First-principles data

With OFR2, we obtain for Sb substituting for P (next to 3 Al and 1 In) in In5AlP2As4 in P3m1 (1 in 8) (remark: doubtful: it includes the strain energy of another functional's geometry) a substitutional energy of 0.35 eV. With LDA, we obtain for a (001) slab of SnGe2 in I41/amd (13.5 Å film with H-terminated surfaces) a calculated minimum direct energy gap of 0.491 eV. With HSE06, we obtain for SnGe2Si5 in Amm2 a calculated widest band gap in the vicinity of the Fermi level of 0.318 eV and a calculated electronic gap between occupied and empty levels of 0.318 eV. Calculations on Rh substituting for Mg in Mg2C in Fm-3m (3.85% Rh) with vdW-DF-cx (remark: doubtful: the moment doesn't fit the electron count, so bands are partly filled on this k-mesh) yield a total spin magnetic moment of the cell of 2.82 Bohr magnetons and a maximum site-projected spin moment of 1.026 Bohr magnetons. Calculations on the V_Cl⁰ defect in RhKRb2Cl6 in P-3m1 (30-atom supercell) with r²SCAN yield an avg. 1NN radial relaxation around the defect (+ outward, − inward) of -0.034 Å and a largest atomic shift in the host crystal of 0.271 Å. Calculations on a (101) slab of AlNi2Ti2 in P4/mbm (9.6 Å thick film) with PBEsol yield a surface energy σ of 2.33 J/m². With PET-OMat-S (machine-learned potential), we obtain for a (100) slab of AgBaSF in P4/nmm (8.4 Å thick film) a surface energy σ of 0.51 J/m². With PBEsol, we obtain for a (001) slab of lanthanum diarsenide in P21/c (5.1 Å thick film) (remark: doubtful) an E_vac − EF of 3.37 eV. With PBEsol, we obtain for the (010) surface of HfVO4 in P21/c (7.7 Å film) (remark: doubtful) a surface energy σ of 0.76 J/m². With PBEsol+SOC, we obtain for Co4B6O13 in I-43m (remark: not the ground state) a maximum site-projected spin moment of 2.548 Bohr magnetons and a maximum absolute m_orb over all atomic sites of 0.184 Bohr magnetons. With HSE12s+SOC, we obtain for a (100) slab of PdZr2H2 in I4/mmm (7.9 Å thick film) (remark: doubtful: it includes the strain energy of another functional's geometry) a surface energy σ of 1.77 J/m². Calculations on Cd substituting for Zr in ZrGeO4 in I41/a (1 in 4) with AM05 yield a total spin magnetic moment of the cell of 2 Bohr magnetons and a maximum site-projected spin moment of 0.206 Bohr magnetons. With vdW-DF3-opt1, we obtain for a (100) slab of Cu3Rh in I4/mmm (7.3 Å thick film) (remark: doubtful: it includes the strain energy of another functional's geometry) a surface energy σ of 2.10 J/m². With HSE06, we obtain for a (010) slab of Al2Cu4Ni in Cm (7.1 Å thick film) an E_vac − EF of 4.52 eV. With HSE12, we obtain for a (100) slab of Ga3CuGd in I4mm (8.2 Å thick film) a calculated bandgap energy of 0.00 eV. Calculations on ordered TaW0.5Mo0.5 in F-43m with HSE06 yield a density of states within about 0.4 eV of the Fermi energy of 0.624 states/eV per atom.